Simulation summary

Interstitial Ca at the perfect screw dislocation in cubic silicon (Fd-3m, #227) (Burgers vector 1/2⟨110⟩, line along ⟨110⟩, core structure: glide set, reconstructed with a double period, one defect per 15.4 Å of line) was studied in DFT (r2SCAN) (remark: this method missed its lab check), where its binding energy to the dislocation (positive = attractive) at a Fermi level 0.21 eV above the VBM equals 2.11 eV and its binding energy to the dislocation (positive = attractive) at a Fermi level 0.57 eV above the VBM equals 2.61 eV.
Within r2SCAN-D4/SMD//B3LYP-D4, the reaction of H2O with Si(OH)3(OGeF3) in water to give Si(OH)4 and GeF3(OH) (undissociated solutes at 1 mol L⁻¹ in pure water, no explicit solvent molecules) (remark: checked against only a few measurements) is found to have a reaction free energy at 25 °C of -11.2 kJ/mol.
H2O adsorbate on Ru(0001) predosed with 0.6 p-cymene per square nanometre (1.59 nm² cell, cymene: p-cymene) was studied in rev-vdW-DF2 (remark: this method missed its lab check on clean surfaces), where its adsorption energy E_ads (negative = bound) equals -0.55 eV.
the elementary step N2O* → NO* + N* on Cl-covered Mo(110) with 8.9 preadsorbed Cl atoms per nm² (periodic surface cell of 1.12 square nanometres) was studied in harmonic transition-state theory on rev-vdW-DF2 (remark: this method missed its lab check on clean surfaces' barriers; the layer rearranges into a higher form than its reference, and a lower one may exist; an adsorbed state may be short-lived), where its log10 of the forward rate coefficient in s⁻¹ at 200 °C equals 8.7, its log10 of the forward rate coefficient in s⁻¹ at 300 °C equals 9.5 and its log10 of the forward rate coefficient in s⁻¹ at 400 °C equals 10.1.
the reaction Hf(CH3O)(MeCp)2(NH)* → Hf(CH3O)(MeCp)2* + NH* on Hf/N-terminated HfN(100) was studied in harmonic transition-state theory on RPBE//rev-vdW-DF2, where its log10 of the forward rate coefficient in s⁻¹ at 200 °C equals -3.1, its log10 of the forward rate coefficient in s⁻¹ at 300 °C equals -0.5, its log10 of the forward rate coefficient in s⁻¹ at 400 °C equals 1.3 and its lg(k_rev/s⁻¹) at 300 °C, site-normalised, unit coverages equals 7.7.
Within r2SCAN on r2SCAN+rVV10 geometries, a surface Ti atom (bonded to 5 O and Cl; 2.7 Å below the adsorbate-free surface's top heavy atom) beside reacted F2 (split into 2 × F (on Ti)) on chlorinated rutile TiO2(110), with 2.6 terminal Cl and 2.6 bridging Cl per nm² (coverage 0.87 per nm²) (remark: other products may be lower; less sure, as electrons probably drifted into a level that the hole pulls down) is found to have a Bader charge on Ti in the core-hole state, including the charge of the hole of 2.07 e.
The band of the Si-H stretch of SiH bonded to two Cl and N (one mode per cell) at the reacting site after the step N-H* + SiHCl3 → N-SiHCl2* + HCl on β-Si3N4(0001) with surface densities of 6.0 nm⁻² for NH2 and 6.0 nm⁻² for NH (slab model with a cell area of 1.5 nm²) was studied in rev-vdW-DF2 (remark: such values missed their lab check in r2SCAN+rVV10; the product may have lower forms), where its harmonic normal-mode frequency equals 2200 1/cm.
An O atom (bonded to 2 Ga and 1 Zn; to 3 Ga without the defect; 3.90 Å from the defect) at interstitial H (charge +1; as a hydroxyl; nearest metals Zn at 2.5 Å, Ga at 2.6 Å, In at 2.6 Å, Ga at 2.8 Å and Ga at 2.8 Å) in amorphous In-Ga-Zn oxide (In:Ga:Zn = 1:4:1) was studied in LAK on r2SCAN geometries (remark: such values missed their lab check; a learned potential made the glass; includes a lasting rearrangement of the glass), where its ¹⁷O C_Q equals 4.83 MHz.